Computed values

We ran r2SCAN on CuKMnS3 in Cmcm, No. 63 and found that its average volume per atom is 20 A^3/atom.
When Co2CrO6Ta in R3, No. 146 is calculated with r2SCAN+U, the average volume per atom is 11 A^3/atom.